Calculated properties

* monoclinic HfO2, Nb substitutional on Hf (Nb_{Hf}), charge -1, spin 1, about C1 symmetry, nucleus: Hf with 7 O at 2.04 to 2.27 Å, 3.41 Å from the atom with the most spin, mean of 2 alike: r2SCAN on HSE06 geometries net spin on the atom (in its Voronoi cell) 0.011 electrons
* amorphous In-Ga-Zn-O (In:Ga:Zn = 2:1:2), Ga atom (bonded to 4 O; to 5 O without the defect; 2.12 Å from the defect) at an O vacancy (charge 0; the missing O was bonded to 1 In and 2 Ga; nearest metals Ga at 1.2 Å, In at 1.9 Å, Ga at 2.1 Å, Ga at 3.3 Å and Zn at 3.4 Å): LAK on r2SCAN geometries (remark: such values missed their lab check; a learned potential made the glass; it may ionize in a larger cell; the sign means little, as η is near 1) quadrupole coupling C_Q of ⁷¹Ga 13.0 MHz
* cubic Si in Fd-3m, N_Si at the extrinsic Frank partial, Burgers vector 1/3⟨111⟩, line along ⟨110⟩, fault plane (111), core structure: 5/7 ring, with every atom fourfold, one defect per 15.4 Å of line: r²SCAN distance from N to its nearest atom (at the core, charge 0) 1.77 Å, Löwdin charge of N (at the core, charge 0) -0.91 e, Hirshfeld moment of N (at the core, charge 0) 0.01 μB, distance of its best site from the core's centre (charge 0) 1.7 Å, excess Voronoi volume of its best site in the clean core (charge 0) -3.9 %
* AlCl3/Ge(100)-(2×1) with SH and H on opposite ends of each dimer and every SH on the same side of the row, intact molecule, surface coverage 0.78 nm^-2: r2SCAN+rVV10 shortest bond from adsorbate Al to surface S 2.37 Å, shortest hydrogen bond (S-H···Cl, from the surface's H to the acceptor) 2.43 Å, largest change in Al-Cl bond length on adsorption 0.068 Å
* electron-induced dipolar dissociation of gaseous MoI2 into I⁻ and MoI⁺: CCSD(T)//ωB97X-D3(BJ) (remark: not checked against measurements) thermochemical threshold energy at 0 K 7.38 eV
* the gas-phase dissociation SiH(OH)3⁺ → Si(OH)3⁺ + H: ωB97M-V//ωB97X-D3(BJ) (remark: not checked against measurements) dissociation energy at 0 K 0.12 eV
* the gas-phase reaction Rh(EtCp)(cod) → Rh(CH3)(cod) + cyclo[C(CH2)CHCHCHCH], cod: 1,5-cyclooctadiene: RPBE//PBE0-D3(BJ) (remark: the same calculation in ωB97M-V missed its lab check on main-group barriers; a bond opens before this saddle, over an unknown barrier) activation enthalpy at 298 K (one step) 248.0 kJ/mol
* gaseous WF2Cl, name: chlorodifluorotungsten: r2SCAN-D4//ωB97X-D3(BJ) (remark: not checked against measurements; a ground state's spin is unsure) adiabatic ionization energy 8.25 eV
* H abstraction from CH3CH2OH* to give CH2CH2OH* and H* on Ru(0001) bearing 1.3 PhEt per nm², 1.59 nm² cell, PhEt: ethylbenzene: harmonic transition-state theory on RPBE//rev-vdW-DF2 log10 of the backward rate constant in s⁻¹ (300 °C, per site at unit coverages) 4.0
* hydroxylated α-Al2O3(0001) slab carrying 15.3 bridging OH groups per square nanometer of surface, Cl atom (bonded to Hf; accepting an H bond from O; one of 4 alike) of intact adsorbed HfCl4, surface concentration Γ = 0.73 nm⁻²: r2SCAN ΔSCF on r2SCAN+rVV10 geometries (remark: not checked against measurements) core-level Cl 2p3/2 binding-energy shift (relative to Cl bonded to Hf in gaseous HfCl4) -4.01 eV, initial-state part of the Cl 2p3/2 shift (relative to Cl bonded to Hf in gaseous HfCl4) -3.07 eV, final-state (screening) part of the Cl 2p3/2 shift (relative to Cl bonded to Hf in gaseous HfCl4) -0.94 eV
* Ru-terminated CsCl-type RuAl(100) with a flat, clean surface, primitive surface cell: PBEsol + Boltzmann transport (remark: the same calculation in r2SCAN missed its lab check on pure metals) diffuseness 1 - p of electron scattering (share of drift momentum lost, 0 if specular) 0.040, added resistivity times thickness per surface of a thick film 0.34 μΩ cm nm, diffuseness 1 - p of electron scattering (share of drift momentum lost, 0 if specular) (before relaxation) 0.022, added resistivity times thickness per surface of a thick film (if it were fully diffuse) 8.45 μΩ cm nm
* reaction MoFCl3(g) → MoFCl2(g) + Cl(g): ωB97M-V//ωB97X-D3(BJ) (remark: not checked against measurements) bond dissociation energy at 0 K 3.29 eV
* F-covered monoclinic HfO2(-111), 18.3 F atoms/nm², reaction Hf* + 4 F* + 2 SiBr4(g) → Hf vacancy + HfF2Br2(g) + 2 SiFBr3(g) at a top Hf atom (originally bonded to already come out onto the surface, 6.3 Å from its site, and has 6 F), 1.31 nm² supercell with the surface rebuilt: rev-vdW-DF2//r2SCAN+rVV10 (remark: r2SCAN+rVV10 missed its lab check on which materials etch; the surface has many rebuilt forms, and lower ones may exist; the surface is metastable, as it has a lower form) overall reaction energy per atom removed 1.72 eV
* In dangling bond (back-bonded to two P and one O) near the Al2O3/In-terminated InP(001) interface, 0.5 Å into the InP from interface 1, the upper cation-terminated (001) face of InP against Al2O3, total charge 0, reaction: In• + H2 → In-H + H: HSE (remark: one path at one site in one model; the released atom ends up bonded, not free; not checked against measurements) energy of the initial state relative to the neutral dangling bond alone and H2 in the gas 0.07 eV, energy of the transition state relative to the neutral dangling bond alone and H2 in the gas 1.26 eV, reaction energy from separated reactants to separated products 1.77 eV
* clean Mo(110), reaction [C4H9O3P]H* + Mo(NtBu)2(NMe2)2 → [C4H9O3P]Mo(NtBu)2(NMe2)* + HNMe2 (Mo(NtBu)2(NMe2)2 = bis(tert-butylimido)bis(dimethylamido)molybdenum) at a full inhibitor layer of butylphosphonic acid (bound by BuPO3H2 → PC4H10O3* + ½ H2; 5.9 per nm²), at a gas pressure of 10 Pa, in a 1.54 nm² simulation cell: transition-state theory on optB88-vdW//r2SCAN+rVV10 (remark: not checked against measurements; from a constrained structure, not a true saddle; the final products' energy is unknown; with estimated vibrations) log10 of the net rate per site in s⁻¹, ignoring competing reactions (150 °C) -70.3, log10 of the net rate per site in s⁻¹, ignoring competing reactions (250 °C) -58.1, log10 of the net rate per site in s⁻¹, ignoring competing reactions (350 °C) -49.8
* a-SiO2 with an OH site density of 4.1 sites/nm², reaction O-[C5H13O2Si]* + Ru(EtCp)(dmpd) → O-Ru(EtCp)* + [C5H13O2Si]dmpd (Ru(EtCp)(dmpd) = (2,4-dimethylpentadienyl)(ethylcyclopentadienyl)ruthenium) at a full inhibitor layer of trimethoxy(propyl)silane (bound by Si(nPr)(OMe)3 + H* → SiC5H13O2* + CH4O; 2.8 per nm²), less one molecule per cell,, 1.45 nm² supercell: HSE06-D3(BJ)//r2SCAN+rVV10 (remark: not checked against measurements; a higher saddle may lie on the way; from a constrained structure, not a true saddle; one patch of a glass that a learned potential made; the slab has a lower form) transition-state energy (relative to the separated reactants) 2.18 eV, activation barrier (from the adsorbed state) 3.11 eV
* Ir(111)/Mo(110)/Ir(111) heterostructure (fcc/bcc/fcc, 2 atomic planes of Mo), written from the bottom layer up, lattice-matched with 15:14:15 surface cells, strains up to 1.4%, close-packed rows misoriented by 11° at the lower interface and 11° at the upper, upper lead in the same crystal orientation as the lower: RPBE (remark: the same calculation in r2SCAN missed its lab check; an idealized interface; a layer is distorted or partly rebuilt; a lower structure may exist) work of adhesion (between the Mo and the upper Ir) 5.04 J/m²
* ferroelectric orthorhombic ZrO2, Pt in an interstitial position (Pt_{i}): DD-RSH-CAM (remark: a lower state may be missing; the guest may have taken a host atom's site; spin-orbit coupling matters here, and is left out; less sure for a partly filled d or f shell; the carriers may be the host's own; a charge may not be stable; this method missed its lab check) transition level above valence band (-2/-4) 5.80 eV, transition level below conduction band (-2/-4) 0.67 eV
* electron-induced dipolar dissociation of gaseous SiFBr into F⁻ and SiBr⁺: ωB97M-V//ωB97X-D3(BJ) (remark: not checked against measurements) thermochemical threshold energy at 0 K 10.10 eV
* one N atom replacing one O atom in amorphous In-Ga-Zn oxide (In:Ga:Zn atomic ratio 1:2:1): HSE06 (relaxed in HSE06) (remark: a learned potential made the glass; not checked against measurements, and a related check on crystals missed) standard deviation over sites of the transition level (+1/-1) 0.23 eV, standard deviation over sites of the transition level (+1/0) 0.55 eV, standard deviation over sites of the transition level (0/-1) 0.38 eV, standard deviation over sites of the transition level above valence band (+1/-1) 0.24 eV, standard deviation over sites of the transition level above valence band (+1/0) 0.54 eV, standard deviation over sites of the transition level above valence band (0/-1) 0.39 eV
* MoF6 + TiCl4 → MoClF5 + TiCl3F ligand-exchange transition state in the gas phase, step 2 of 2 on the singlet surface: ωB97X-D3(BJ) magnitude of the imaginary frequency 24 cm-1, total Hirshfeld charge on the first reactant's atoms -0.01 e
* gas-phase dissociative electron attachment e⁻ + AlCl2(NMe3) → AlCl(NMe3) + Cl⁻: ωB97M-V//ωB97X-D3(BJ) (remark: not checked against measurements) thermochemical threshold energy at 0 K 0.03 eV
* Cl substituting for Sc at the coincidence interface of Al3Sc(111) with two sheets of graphene, substituting on the most open Sc site, one solute atom per 0.87 nm², matched at 3:16 surface cells, rotated by 30°, graphene strained by 1.8% and 1.8%: r2SCAN+rVV10 (remark: not checked against measurements; an idealized interface, with no sites tried inside the graphene; the solute relaxes over 1 Å off that site) segregation energy from a substitutional site in bulk Al3Sc (negative if bound) -2.76 eV
* zinc-blende GaAs in F-43m, interstitial H, in the lowest form on its migration path: GGA-PBEsol (remark: the same calculation in r2SCAN missed its lab check) lowest principal value of the elastic dipole (positive if it expands the crystal) (charge -1, Fermi level at the valence band top) -0.3 eV, middle principal value of the elastic dipole (positive if it expands the crystal) (charge -1, Fermi level at the valence band top) 1.2 eV, highest principal value of the elastic dipole (positive if it expands the crystal) (charge -1, Fermi level at the valence band top) 1.2 eV